Calculated properties

Compound	Symmetry	Case	Functional	Remark	Result
Ni	Fm-3m	unsupported nanowire of diameter 0.46 nm with its axis along [110], made, 4 atoms in one repeat length	DFT (PBEsol)	this method missed its lab check on elements' work functions	work function 4.65 eV
CH3 adlayer on the Al-terminated NiAl (100) facet	-	simulation cell of 1.0 nm² in the surface plane	rev-vdW-DF2	-	work function (1.0 per nm²) 4.28 eV; mean Bader charge per adsorbate (1.0 per nm²) -0.75 e; work function (6.0 per nm²) 4.52 eV; mean Bader charge per adsorbate (6.0 per nm²) -0.72 e; work function (7.0 per nm²) 4.52 eV; mean Bader charge per adsorbate (7.0 per nm²) -0.72 e
1,5-cyclooctadiene (cod) adlayer on Ir(100)	-	1.86 nm² cell, cod: 1,5-cyclooctadiene	rev-vdW-DF2	a forced packing, past saturation	work function (3.8 per nm²) 4.17 eV; mean Bader charge per adsorbate (3.8 per nm²) -0.18 e; work function (4.3 per nm²) 4.02 eV; mean Bader charge per adsorbate (4.3 per nm²) -0.18 e
initially bare Au(100), after adsorbing 8.9 Cl per nm²	-	1.34 nm² cell	RPBE//r2SCAN+rVV10	a rebuilt layer, which a real surface needn't reach; r2SCAN+rVV10 missed its lab check on level shifts	work function 6.54 eV; change in work function from the unmodified surface 1.69 eV
Ru2Al3	I4/mmm	free-standing 0.63 nm diameter [110] nanowire, 10 atoms per repeat, as Al6Ru4	PBEsol on rescaled r2SCAN geometries	this method missed its lab check on elements' work functions	work function 4.37 eV
Rh	Fm-3m	freestanding 2.96-nm-thick (110)-oriented thin film, number of atomic layers N = 22	PBEsol on rescaled r2SCAN geometries	this method missed its lab check on elements' work functions	work function 4.72 eV
Ni1 Si1	Pnma	freestanding 1.11-nm-thick (001)-oriented thin film, 16 atomic layers thick, terminated on each side by Si 0.59 Å above the next Ni plane before relaxation, ordered top-side F adsorption at 5.9×10¹⁴ atoms/cm²	RPBE on rescaled r2SCAN geometries	this method missed its lab check on elements' work functions	work function (mean of the top and bottom faces) 5.01 eV
Co	P63/mmc	unsupported nanowire of diameter 1.52 nm with its axis along [2-1-10], made, 43 atoms in one repeat length	r2SCAN on rescaled PBEsol geometries	this method missed its lab check on elements' work functions	work function 4.65 eV